Calculated properties

- inverse perovskite SnSr3O: hybrid DFT (HSE06) theoretical band gap 0.22 eV
- PtY2 in Pnma, (100) plane strained biaxially by +2%: PET-MAD-S 1.6 (machine-learned potential) energy relative to the unstrained structure 6.505 meV atom⁻¹, average in-plane stress (tensile positive) 1.994 GPa